Task: estimate the ωB97M-V//ωB97X-D3(BJ) result for the gas-phase dissociation Ru(MeCp)H⁺ → Ru(MeCp)⁺ + H (remark: not checked against measurements).
Answer: ΔE_diss(0 K) 1.82 eV

Q: What does ωB97M-V//ωB97X-D3(BJ) give for the gas-phase dissociation tBuNH2⁺ → CH3C(CH2)(CH3)NH2⁺ (rearranged) + H (parent molecule: tert-butylamine) (remark: not checked against measurements)?
A: The ΔE_diss(0 K) is 0.59 eV.

Q: What does ωB97M-V//ωB97X-D3(BJ) give for the gas-phase dissociation GeMe2(tBu)⁺ → GeMe(tBu) + CH3⁺ (remark: not checked against measurements)?
A: The ΔE_diss(0 K) is 5.74 eV.

Q: What does ωB97M-V//ωB97X-D3(BJ) give for the gas-phase dissociation Pt(acac)⁺ → Pt⁺ + acac (acac: acetylacetonato) (remark: not checked against measurements; far from the other functionals; includes a large, rough spin-orbit shift)?
A: The ΔE_diss(0 K) is 4.40 eV.

Q: What does ωB97M-V//ωB97X-D3(BJ) give for the gas-phase dissociation Ni(EtCp)⁺ → Ni⁺ + EtCp (remark: not checked against measurements; unsure, as CCSD(T) disagrees; a ground state's spin is unsure)?
A: The ΔE_diss(0 K) is 3.64 eV.

Q: What does ωB97M-V//ωB97X-D3(BJ) give for loss of F⁻ from gaseous SiF₂Cl₂⁻ to give SiFCl₂ (remark: not checked against measurements)?
A: The ΔE_diss(0 K) is 3.90 eV.

Q: What does ωB97M-V//ωB97X-D3(BJ) give for the gas-phase dissociation MgH(tBu)⁺ → MgH⁺ + tBu (remark: not checked against measurements)?
A: The ΔE_diss(0 K) is 1.70 eV.

Q: What does ωB97M-V//ωB97X-D3(BJ) give for the gas-phase dissociation MoO2I⁺ → MoO2 + I⁺ (remark: not checked against measurements; includes a large, rough spin-orbit shift)?
A: The ΔE_diss(0 K) is 4.27 eV.